Calculated properties

HSE12s+SOC run on Ag2RhBa (R3m, no. 160) finished: density of states within about 0.2 eV of the Fermi level = 0.391 states/eV per atom, mean Fermi velocity = 6.905 10⁵ m/s